Calculated properties

formula & case & theory & remark & O 1s binding energy (referenced to the vacuum level of the adsorbate-free surface, calibrated to one measured line) [eV] & binding energy offset of the oxygen 1s photoemission peak from the substrate's own peak [eV] & ΔBE_initial(O 1s) vs. substrate peak [eV] & core-hole screening contribution to the O 1s BE shift relative to the substrate signal [eV] \\
\hline
amorphous SiO2 with 4.1 F per nm² & surface O atom (bonded to Si, and to Al of the adsorbate; 2.1 Å below the adsorbate-free surface's top heavy atom) beside reacted AlMe2Cl (split into CH3AlCl (on O) and CH3 (on Si)), coverage 0.69 per nm² & r2SCAN ΔSCF on r2SCAN+rVV10 geometries & its lab check passed, but had no case like this; one small patch, and a learned potential made the glass; the surface is metastable, as it has a lower form; other products may be lower & 537.37 & -1.43 & -1.18 & -0.25 \\